Within SCAN, rock-salt GeSe in Fm-3m is found to have an E_f of -0.2 eV per atom. Measurements on GeSe (Pnma) find a formation enthalpy of -50.3 kJ/mol (298.15 K, fluorine combustion calorimetry).
Ag2S in Cmcm (started as Cmc21) was studied in MACE-MPA-0+D3(BJ) (machine-learned potential) (remark: doubtful: it relaxed to a cell whose proportions differ from the given one's by over 8%), where its E_f equals -0.1 eV per atom. Experiment gives Ag2S (α) a formation enthalpy of -31.8 kJ/mol, or -0.11 eV/atom (298 K).
Within GGA-PBE, Ge4S7Se in R3m is found to have an E_f of -0.2 eV per atom.
Within SevenNet-0 (machine-learned potential), ordered Sc0.75In0.25N in C2/c is found to have an E_f of -1.4 eV per atom.